Relaxed structures from a DFT study of GaN (F-43m); in shear on (111) along [1-10]

They can include metastable forms, forms that only their symmetry keeps from distorting, and reference structures, such as a clean host or a free molecule. Many lattices were held, and may come from another functional.

The crystal (1 Ga and 1 N atoms), relaxed in r2SCAN with its shear strain held at 1.4% and its other strains free:
2
Lattice="-1.5602 -0.9203 2.6009 1.6242 -0.9203 2.6009 0.0452 1.8381 2.6009" pbc="T T T"
N 0.029 -0.001 1.95
Ga 1.623 -0.92 2.601

The crystal (1 Ga and 1 N atoms), relaxed in r2SCAN with its shear strain held at 3.5% and its other strains free:
2
Lattice="-1.5113 -0.9265 2.6005 1.6708 -0.9265 2.6005 0.1136 1.8334 2.6005" pbc="T T T"
N 0.072 -0.005 1.95
Ga 1.667 -0.927 2.601

The crystal (1 Ga and 1 N atoms), relaxed in r2SCAN with its shear strain held at 7% and its other strains free:
2
Lattice="-1.4274 -0.9458 2.6003 1.7462 -0.9458 2.6003 0.2274 1.8187 2.6003" pbc="T T T"
N 0.143 -0.018 1.949
Ga 1.739 -0.946 2.601

The crystal (1 Ga and 1 N atoms), relaxed in r2SCAN with its shear strain held at 10.5% and its other strains free:
2
Lattice="-1.3419 -0.9769 2.5996 1.8187 -0.9769 2.5996 0.3424 1.794 2.5996" pbc="T T T"
N 0.215 -0.039 1.947
Ga 1.809 -0.978 2.602

The crystal (1 Ga and 1 N atoms), relaxed in r2SCAN with its shear strain held at 14% and its other strains free:
2
Lattice="-1.2551 -1.0186 2.5973 1.8888 -1.0186 2.5973 0.4585 1.7611 2.5973" pbc="T T T"
N 0.286 -0.068 1.943
Ga 1.876 -1.02 2.602

The crystal (1 Ga and 1 N atoms), relaxed in r2SCAN with its shear strain held at 17.5% and its other strains free:
2
Lattice="-1.1672 -1.0666 2.5938 1.9575 -1.0666 2.5938 0.575 1.7224 2.5938" pbc="T T T"
N 0.357 -0.101 1.938
Ga 1.942 -1.068 2.601

The crystal (1 Ga and 1 N atoms), relaxed in r2SCAN with its shear strain held at 21% and its other strains free:
2
Lattice="-1.0777 -1.1197 2.5882 2.026 -1.1197 2.5882 0.6901 1.6791 2.5882" pbc="T T T"
N 0.428 -0.138 1.931
Ga 2.008 -1.122 2.599

The crystal (1 Ga and 1 N atoms), relaxed in r2SCAN with its shear strain held at 24.5% and its other strains free:
2
Lattice="-0.9869 -1.1744 2.5813 2.0951 -1.1744 2.5813 0.8033 1.6333 2.5813" pbc="T T T"
N 0.5 -0.176 1.921
Ga 2.073 -1.177 2.596

The crystal (1 Ga and 1 N atoms), relaxed in r2SCAN with its shear strain held at 28% and its other strains free:
2
Lattice="-0.8935 -1.2275 2.5731 2.166 -1.2275 2.5731 0.912 1.5879 2.5731" pbc="T T T"
N 0.572 -0.213 1.91
Ga 2.14 -1.231 2.593

The crystal (1 Ga and 1 N atoms), relaxed in r2SCAN with its shear strain held at 31.5% and its other strains free:
2
Lattice="-0.7963 -1.2759 2.5659 2.2403 -1.2759 2.5659 1.0136 1.5464 2.5659" pbc="T T T"
N 0.646 -0.246 1.898
Ga 2.208 -1.281 2.592

The crystal (1 Ga and 1 N atoms), relaxed in r2SCAN with its shear strain held at 35% and its other strains free:
2
Lattice="-0.6949 -1.3196 2.5589 2.3176 -1.3196 2.5589 1.1079 1.5082 2.5589" pbc="T T T"
N 0.722 -0.276 1.884
Ga 2.279 -1.326 2.594

The crystal (1 Ga and 1 N atoms), relaxed in r2SCAN with its shear strain held at 38.5% and its other strains free:
2
Lattice="-0.5853 -1.3522 2.5543 2.4014 -1.3522 2.5543 1.1876 1.4797 2.5543" pbc="T T T"
N 0.802 -0.298 1.869
Ga 2.35 -1.36 2.601

The crystal (1 Ga and 1 N atoms), relaxed in r2SCAN with its shear strain held at 42% and its other strains free:
2
Lattice="-0.4684 -1.3799 2.5458 2.4893 -1.3799 2.5458 1.2558 1.4554 2.5458" pbc="T T T"
N 0.887 -0.316 1.845
Ga 2.421 -1.39 2.61

The crystal (1 Ga and 1 N atoms), relaxed in r2SCAN with its shear strain held at 36.54% and its other strains free:
2
Lattice="-0.6472 -1.3348 2.5565 2.3543 -1.3348 2.5565 1.1436 1.4948 2.5565" pbc="T T T"
N 0.757 -0.287 1.877
Ga 2.31 -1.342 2.597

The crystal (1 Ga and 1 N atoms), relaxed in PBEsol with its shear strain held at 1.4% and its other strains free:
2
Lattice="-1.5595 -0.92 2.5996 1.6233 -0.92 2.5996 0.0454 1.8371 2.5996" pbc="T T T"
N 0.029 -0.001 1.95
Ga 1.622 -0.92 2.6

The crystal (1 Ga and 1 N atoms), relaxed in PBEsol with its shear strain held at 3.5% and its other strains free:
2
Lattice="-1.5107 -0.926 2.5993 1.67 -0.926 2.5993 0.1137 1.8325 2.5993" pbc="T T T"
N 0.072 -0.005 1.949
Ga 1.667 -0.926 2.6

The crystal (1 Ga and 1 N atoms), relaxed in PBEsol with its shear strain held at 7% and its other strains free:
2
Lattice="-1.4271 -0.9454 2.5992 1.7452 -0.9454 2.5992 0.2278 1.8176 2.5992" pbc="T T T"
N 0.143 -0.018 1.948
Ga 1.738 -0.946 2.601

The crystal (1 Ga and 1 N atoms), relaxed in PBEsol with its shear strain held at 10.5% and its other strains free:
2
Lattice="-1.3414 -0.9767 2.598 1.8174 -0.9767 2.598 0.3428 1.7934 2.598" pbc="T T T"
N 0.215 -0.039 1.946
Ga 1.807 -0.977 2.601

The crystal (1 Ga and 1 N atoms), relaxed in PBEsol with its shear strain held at 14% and its other strains free:
2
Lattice="-1.2546 -1.0183 2.5961 1.8875 -1.0183 2.5961 0.4588 1.7602 2.5961" pbc="T T T"
N 0.286 -0.068 1.942
Ga 1.875 -1.019 2.601

The crystal (1 Ga and 1 N atoms), relaxed in PBEsol with its shear strain held at 17.5% and its other strains free:
2
Lattice="-1.1665 -1.0669 2.5921 1.9558 -1.0669 2.5921 0.5753 1.7212 2.5921" pbc="T T T"
N 0.357 -0.102 1.936
Ga 1.94 -1.069 2.6

The crystal (1 Ga and 1 N atoms), relaxed in PBEsol with its shear strain held at 21% and its other strains free:
2
Lattice="-1.0775 -1.1202 2.586 2.0241 -1.1202 2.586 0.691 1.6779 2.586" pbc="T T T"
N 0.428 -0.138 1.929
Ga 2.005 -1.123 2.597

The crystal (1 Ga and 1 N atoms), relaxed in PBEsol with its shear strain held at 24.5% and its other strains free:
2
Lattice="-0.9868 -1.1748 2.5787 2.0927 -1.1748 2.5787 0.8046 1.6326 2.5787" pbc="T T T"
N 0.5 -0.176 1.919
Ga 2.07 -1.178 2.594

The crystal (1 Ga and 1 N atoms), relaxed in PBEsol with its shear strain held at 28% and its other strains free:
2
Lattice="-0.894 -1.2309 2.5701 2.1627 -1.2309 2.5701 0.9148 1.5854 2.5701" pbc="T T T"
N 0.572 -0.215 1.908
Ga 2.136 -1.235 2.59

The crystal (1 Ga and 1 N atoms), relaxed in PBEsol with its shear strain held at 31.5% and its other strains free:
2
Lattice="-0.7965 -1.2779 2.5624 2.2374 -1.2779 2.5624 1.0155 1.5444 2.5624" pbc="T T T"
N 0.647 -0.248 1.895
Ga 2.205 -1.283 2.589

The crystal (1 Ga and 1 N atoms), relaxed in PBEsol with its shear strain held at 38.5% and its other strains free:
2
Lattice="-0.5848 -1.3559 2.5495 2.3984 -1.3559 2.5495 1.1887 1.4766 2.5495" pbc="T T T"
N 0.803 -0.3 1.863
Ga 2.346 -1.364 2.598

The crystal (1 Ga and 1 N atoms), relaxed in PBEsol with its shear strain held at 42% and its other strains free:
2
Lattice="-0.4659 -1.3797 2.5419 2.4873 -1.3797 2.5419 1.2538 1.4572 2.5419" pbc="T T T"
N 0.89 -0.314 1.839
Ga 2.416 -1.391 2.609

The crystal (1 Ga and 1 N atoms), relaxed in PBEsol with its shear strain held at 35% and its other strains free:
2
Lattice="-0.6937 -1.3211 2.5556 2.3155 -1.3211 2.5556 1.1075 1.5066 2.5556" pbc="T T T"
N 0.724 -0.277 1.88
Ga 2.274 -1.328 2.592

The crystal (1 Ga and 1 N atoms), relaxed in RPBE with its shear strain held at 1.4% and its other strains free:
2
Lattice="-1.5886 -0.9376 2.6477 1.6539 -0.9376 2.6477 0.046 1.8712 2.6477" pbc="T T T"
N 0.029 -0.001 1.986
Ga 1.653 -0.938 2.648

The crystal (1 Ga and 1 N atoms), relaxed in RPBE with its shear strain held at 3.5% and its other strains free:
2
Lattice="-1.5383 -0.9427 2.648 1.7017 -0.9427 2.648 0.1146 1.867 2.648" pbc="T T T"
N 0.073 -0.005 1.986
Ga 1.699 -0.943 2.648

The crystal (1 Ga and 1 N atoms), relaxed in RPBE with its shear strain held at 7% and its other strains free:
2
Lattice="-1.4528 -0.9618 2.648 1.7791 -0.9618 2.648 0.2297 1.8521 2.648" pbc="T T T"
N 0.145 -0.018 1.985
Ga 1.773 -0.962 2.649

The crystal (1 Ga and 1 N atoms), relaxed in RPBE with its shear strain held at 10.5% and its other strains free:
2
Lattice="-1.3653 -0.9913 2.6477 1.8539 -0.9913 2.6477 0.3454 1.829 2.6477" pbc="T T T"
N 0.218 -0.038 1.983
Ga 1.845 -0.992 2.65

The crystal (1 Ga and 1 N atoms), relaxed in RPBE with its shear strain held at 14% and its other strains free:
2
Lattice="-1.2762 -1.0313 2.6466 1.9263 -1.0313 2.6466 0.462 1.7976 2.6466" pbc="T T T"
N 0.29 -0.065 1.98
Ga 1.914 -1.033 2.651

The crystal (1 Ga and 1 N atoms), relaxed in RPBE with its shear strain held at 17.5% and its other strains free:
2
Lattice="-1.1859 -1.08 2.644 1.9966 -1.08 2.644 0.5793 1.7586 2.644" pbc="T T T"
N 0.362 -0.098 1.976
Ga 1.982 -1.082 2.651

The crystal (1 Ga and 1 N atoms), relaxed in RPBE with its shear strain held at 21% and its other strains free:
2
Lattice="-1.0951 -1.1326 2.6394 2.0672 -1.1326 2.6394 0.6959 1.7153 2.6394" pbc="T T T"
N 0.435 -0.135 1.97
Ga 2.05 -1.135 2.649

The crystal (1 Ga and 1 N atoms), relaxed in RPBE with its shear strain held at 24.5% and its other strains free:
2
Lattice="-1.0022 -1.1862 2.6333 2.138 -1.1862 2.6333 0.8103 1.6711 2.6333" pbc="T T T"
N 0.507 -0.171 1.962
Ga 2.117 -1.19 2.647

The crystal (1 Ga and 1 N atoms), relaxed in RPBE with its shear strain held at 28% and its other strains free:
2
Lattice="-0.9065 -1.2374 2.6264 2.2116 -1.2374 2.6264 0.919 1.6273 2.6264" pbc="T T T"
N 0.581 -0.207 1.952
Ga 2.186 -1.242 2.644

The crystal (1 Ga and 1 N atoms), relaxed in RPBE with its shear strain held at 31.5% and its other strains free:
2
Lattice="-0.8069 -1.2882 2.6211 2.2876 -1.2882 2.6211 1.0214 1.584 2.6211" pbc="T T T"
N 0.656 -0.242 1.942
Ga 2.257 -1.294 2.645

The crystal (1 Ga and 1 N atoms), relaxed in RPBE with its shear strain held at 35% and its other strains free:
2
Lattice="-0.7038 -1.3294 2.6154 2.3677 -1.3294 2.6154 1.1162 1.548 2.6154" pbc="T T T"
N 0.734 -0.27 1.929
Ga 2.329 -1.337 2.647

The crystal (1 Ga and 1 N atoms), relaxed in RPBE with its shear strain held at 38.5% and its other strains free:
2
Lattice="-0.5949 -1.3649 2.6103 2.4516 -1.3649 2.6103 1.2014 1.5171 2.6103" pbc="T T T"
N 0.814 -0.293 1.916
Ga 2.403 -1.375 2.652

The crystal (1 Ga and 1 N atoms), relaxed in RPBE with its shear strain held at 42% and its other strains free:
2
Lattice="-0.4782 -1.3908 2.6047 2.5401 -1.3908 2.6047 1.2743 1.4967 2.6047" pbc="T T T"
N 0.899 -0.308 1.897
Ga 2.475 -1.404 2.661

The crystal (1 Ga and 1 N atoms), relaxed in RPBE with its shear strain held at 40.25% and its other strains free:
2
Lattice="-0.5386 -1.3797 2.6081 2.4954 -1.3797 2.6081 1.2403 1.5045 2.6081" pbc="T T T"
N 0.855 -0.303 1.908
Ga 2.44 -1.391 2.656

The crystal (1 Ga and 1 N atoms), relaxed in RPBE with its shear strain held at 37.05% and its other strains free:
2
Lattice="-0.6407 -1.3516 2.6121 2.4161 -1.3516 2.6121 1.1675 1.5285 2.6121" pbc="T T T"
N 0.78 -0.285 1.921
Ga 2.372 -1.36 2.65
